First-principles data

formula  case  theory  remark  result
BH2OH* → BH2* + OH* on W(110)  -  r²SCAN+rVV10//rev-vdW-DF2  the same calculation in rev-vdW-DF2 missed its lab check  forward activation barrier from the adsorbed reactant 0.70 eV; transition-state energy relative to the gas-phase reactant -2.01 eV
the reaction N2H4* → 2 NH2* on Ru(0001) precovered with 0.6 cymene per nm²  1.59 nm² cell, cymene: p-cymene  RPBE//rev-vdW-DF2  -  forward activation barrier from the adsorbed reactant 0.32 eV; reverse reaction barrier with respect to separately adsorbed products 2.05 eV
bond scission in SiBr2N(CH3)2* yielding SiBrN(CH3)2* + Br* on hexagonal MoSi2(10-11) terminated by Si atoms  -  optB88-vdW//rev-vdW-DF2  the same calculation in rev-vdW-DF2 missed its lab check  forward activation barrier from the adsorbed reactant 0.16 eV
bond scission in SiI2N(CH3)2* yielding SiIN(CH3)2* + I* on Si-terminated TiSi(210) (axes chosen so that b < c < a)  -  rev-vdW-DF2  this method missed its lab check  forward activation barrier from the adsorbed reactant 0.06 eV
the reaction C2H4* → CH2CH* + H* on Rh(211)  -  optB88-vdW//rev-vdW-DF2  the same calculation in rev-vdW-DF2 missed its lab check  forward activation barrier from the adsorbed reactant 0.47 eV; transition-state energy relative to the gas-phase reactant -1.09 eV
surface decomposition of SiH2Cl* to SiH2* + Cl* on the Si termination of CoSi2(111)  -  RPBE//rev-vdW-DF2  -  forward activation barrier from the adsorbed reactant 0.31 eV
N2H4* → NH2NH* + H* on Ir(111) at a MeCp precoverage of 1.9 nm⁻²  1.61 nm² cell  rev-vdW-DF2  this method missed its lab check on clean surfaces' barriers  forward activation barrier from the adsorbed reactant 0.73 eV; reverse reaction barrier with respect to separately adsorbed products 0.95 eV
elementary step *NH → *H + *N on the Si-terminated (110) surface of Mo5Si3  -  optB88-vdW//rev-vdW-DF2  the same calculation in rev-vdW-DF2 missed its lab check  forward activation barrier from the adsorbed reactant 1.59 eV
the reaction cyclo[C(CH3)(SiH2)CHCHCHCH]* → cyclo[C(CH3)(SiH)CHCHCHCH]* + H* on Si-terminated PtSi(011) (axes b < a < c)  -  RPBE//rev-vdW-DF2  the saddle has no imaginary mode on a rigid slab  forward activation barrier from the adsorbed reactant 0.72 eV
scission of surface-bound Ti(NH2)(HF)F3 into surface-bound Ti(NH2)F3 and HF on the N/Ti termination of TiN(100)  -  r²SCAN+rVV10//rev-vdW-DF2  the same calculation in rev-vdW-DF2 missed its lab check; freeing the products takes more than this barrier; a reactant or product has no intact minimum  forward activation barrier from the adsorbed reactant 0.24 eV
elementary step SiH2Br2* → SiHBr2* + H* over the silicon-terminated (021) facet of C49-phase TiSi2 (axis convention a < c < b)  -  RPBE//rev-vdW-DF2  DFT didn't follow the whole path; the reactant is unbound in this method, so this means little  forward activation barrier from the adsorbed reactant 0.41 eV
splitting of surface-bound SiCl2N(C(CH3)(NCH3))(CH3) into surface-bound SiClN(C(CH3)(NCH3))(CH3) and one Cl adatom on the IrSi(011) slab terminated by silicon (bulk cell edges b < a < c)  -  r²SCAN+rVV10//rev-vdW-DF2  the same calculation in rev-vdW-DF2 missed its lab check  forward activation barrier from the adsorbed reactant 0.06 eV
the reaction Al(CH3CH(CH2)CH3)F* → AlF* + CH3CH(CH2)CH3* on Al/Co-terminated CoAl(110)  -  optB88-vdW//rev-vdW-DF2  the same calculation in rev-vdW-DF2 missed its lab check  forward activation barrier from the adsorbed reactant 0.38 eV
dissociation of adsorbed HF into F* and H* on Mo(110) at a F precoverage of 7.1 nm⁻²  1.12 nm² cell  r²SCAN+rVV10//rev-vdW-DF2  the same calculation in rev-vdW-DF2 missed its lab check on clean surfaces' barriers; the layer rearranges into a higher form than its reference, and a lower one may exist; an adsorbed state may be short-lived  forward activation barrier from the adsorbed reactant 0.53 eV
MoO(NH)* → MoO* + NH* on the Mo/N-terminated β-Mo2N(001) surface  -  RPBE//rev-vdW-DF2  -  forward activation barrier from the adsorbed reactant 1.81 eV
the reaction CH3CCHCCH2* → CH2CCHCCH2* + H* on Al/Sc-terminated Al3Sc(111)  -  RPBE//rev-vdW-DF2  -  forward activation barrier from the adsorbed reactant 0.92 eV
surface reaction CH3C(CH)NCCH_ads → CH3C(C)NCCH_ads + H_ads on CoSi(100), Co/Si termination  -  RPBE//rev-vdW-DF2  -  forward activation barrier from the adsorbed reactant 1.48 eV
reaction Ta(N(CH3)2)3(NH3)* → Ta(N(CH3)2)3(NH2)* + H* on N-terminated ε-TaN(10-11)  -  rev-vdW-DF2  this method missed its lab check  forward activation barrier from the adsorbed reactant 0.47 eV
Al–ligand bond breaking on Al-terminated Al3Ta(110) (Al(N(CH3)2)(CH3)* → Al(N(CH3)2)* + CH3*)  -  RPBE//rev-vdW-DF2  -  forward activation barrier from the adsorbed reactant 1.10 eV
reaction Al(acac)Cl* → Al(acac)* + Cl* on Al-terminated RuAl(100)  acac: acetylacetonate  RPBE//rev-vdW-DF2  the saddle has no imaginary mode on a rigid slab  forward activation barrier from the adsorbed reactant 0.87 eV
the reaction Al(acac)I2* → Al(acac)I* + I* on Al/Rh-terminated RhAl(110)  acac: acetylacetonate  RPBE//rev-vdW-DF2  an adsorbate has partly split; the barrier may be too low, as DFT didn't follow the whole path  forward activation barrier from the adsorbed reactant 0.03 eV
reaction Al(dmap)Cl2* → AlCl2* + dmap* on Al/Ni-terminated NiAl(110)  dmap: 1-dimethylamino-2-propoxide  optB88-vdW//rev-vdW-DF2  the same calculation in rev-vdW-DF2 missed its lab check; an adsorbate has partly split; DFT didn't follow the whole path  forward activation barrier from the adsorbed reactant 1.26 eV
the reaction cyclo[CH2CH2CH2CH2CH2]* → cyclo[CH2CH2CH2CH2CH]* + H* on Al-terminated θ-CuAl2(001)  -  rev-vdW-DF2  this method missed its lab check  forward activation barrier from the adsorbed reactant 1.27 eV; transition-state energy relative to the gas-phase reactant 0.88 eV
the reaction CoO(CH2CHCH2)* → CoO* + CH2CHCH2* on Co(0001)  -  r²SCAN+rVV10//rev-vdW-DF2  the same calculation in rev-vdW-DF2 missed its lab check  forward activation barrier from the adsorbed reactant 0.93 eV